Simulation summary

crystal  symmetry  theory  bare plasma frequency ωpl [eV]  rms band velocity at the Fermi level [×10⁵ m/s]  product of electrical resistivity ρ and carrier mean free path λ [×10⁻¹⁶ Ω m²]  minimum plasma frequency [eV]  largest principal value of ωp [eV]  ρλ along the most favorable axis [×10⁻¹⁶ Ω m²]
CeMgRuRh  Pmmm  r2SCAN  4.80  5.75  12.9  4.36  5.01  12.0